DFT results

LiGaSeS [Cm] by PET-OMAD-S (machine-learned potential) -> polycrystalline transverse sound velocity 2.081 km s⁻¹, Debye temperature ΘD from the average sound velocity 250.5 K
tetragonal Ba6SiGeO10 [I-42m] by rigid-ion Morse (force field) -> polycrystalline transverse sound velocity 2.477 km s⁻¹, Debye temperature ΘD from the average sound velocity 316.7 K
monoclinic YSc2AlN4 [P2/m] by DFT-PBE -> polycrystalline transverse sound velocity 5.211 km s⁻¹, Debye temperature ΘD from the average sound velocity 755.8 K
cubic AlAg3 [Pm-3m] by DFT-PBE -> polycrystalline transverse sound velocity 1.782 km s⁻¹, Debye temperature ΘD from the average sound velocity 232.1 K
triclinic Mg4SiGe3N8 [P1] by PET-MAD-S 1.6 (machine-learned potential) -> polycrystalline transverse sound velocity 4.862 km s⁻¹, Debye temperature ΘD from the average sound velocity 712.6 K
trigonal CoIr2Al3 [P-3m1] by DFT-PBEsol -> polycrystalline transverse sound velocity 3.038 km s⁻¹, Debye temperature ΘD from the average sound velocity 432.1 K
tetragonal NbV5Sn2 [P-4m2] by PET-MAD-S 1.6 (machine-learned potential) -> polycrystalline transverse sound velocity 2.471 km s⁻¹, Debye temperature ΘD from the average sound velocity 331.4 K
In2AlPAs2 [P3m1] by DFT-PBE -> polycrystalline transverse sound velocity 2.632 km s⁻¹, Debye temperature ΘD from the average sound velocity 293.1 K
rhombohedral Zn3CdTe3Se [R3m] by PET-OMAD-S (machine-learned potential) -> polycrystalline transverse sound velocity 1.907 km s⁻¹, Debye temperature ΘD from the average sound velocity 209.3 K
In2Ga2AlP5 [R3m] by DFT-PBEsol -> polycrystalline transverse sound velocity 3.165 km s⁻¹, Debye temperature ΘD from the average sound velocity 373.0 K
tetragonal Cd2TeSe [P-4m2] by bond-order (force field) -> polycrystalline transverse sound velocity 1.792 km s⁻¹, Debye temperature ΘD from the average sound velocity 190.8 K
monoclinic MgZn3Ge4O12 [C2] by MACE-MPA-0 (machine-learned potential) -> polycrystalline transverse sound velocity 2.708 km s⁻¹, Debye temperature ΘD from the average sound velocity 389.6 K
Mg2Zn2SiGeO8 [Imm2] by rigid-ion Morse (force field) -> polycrystalline transverse sound velocity 4.327 km s⁻¹, Debye temperature ΘD from the average sound velocity 669.1 K
monoclinic Mg3ZnCd2S3Se3 [Cm] by PET-MAD-S 1.6 (machine-learned potential) -> polycrystalline transverse sound velocity 2.267 km s⁻¹, Debye temperature ΘD from the average sound velocity 260.3 K
monoclinic Ga2Al4As3Sb3 [Pm] by DFT-PBEsol -> polycrystalline transverse sound velocity 2.753 km s⁻¹, Debye temperature ΘD from the average sound velocity 308.4 K
monoclinic Cd2AsP3 [C2] by PET-OMat-S+D3(BJ) (machine-learned potential) -> polycrystalline transverse sound velocity 2.130 km s⁻¹, Debye temperature ΘD from the average sound velocity 250.3 K